Computed values

## Mo-site Sn in amorphous MoN, site-averaged
DFT-r2SCAN results
remark: not checked against measurements; a learned potential made the glass
substitutional defect formation energy (bulk Sn and bulk Mo reservoirs): 2.79 eV

## stepped Mo(321) with one Mo atom at a depth of 2.3 Å replaced by H, H sitting off-center within the vacancy, E_f of the vacancy included
r2SCAN+rVV10 on rescaled rev-vdW-DF2 geometries results
remark: the same calculation in rev-vdW-DF2 missed its lab check on pure metals; metastable, as a structure with a displaced host atom lies over 1 eV lower
E_sub(H_Mo), references ½ H2 gas and solid Mo: 2.75 eV
energy change on moving the impurity to this site from an equivalent site 4.0 Å below the surface: 0.05 eV

## Zr substituting for one Si atom at a depth of 3.2 Å in Si-terminated Mo3Si(110)
rev-vdW-DF2 results
remark: this method missed its lab check on pure metals
substitutional formation energy E_form (Zr supplied by solid zirconium, Si removed to solid silicon): 2.16 eV

## one hafnium atom incorporated on the nickel sublattice of NiSi at 1.6 Å below the Ni/Si-terminated (010) face, b < a < c setting, Hf relaxes off-site
rev-vdW-DF2 results
remark: this method missed its lab check on pure metals; metastable, as a structure with a displaced host atom lies lower
E_sub (Hf from Hf(s), Ni to FM Ni(s)): 0.70 eV
energy change on moving the impurity to this site from an equivalent site 5.0 Å below the surface: -1.46 eV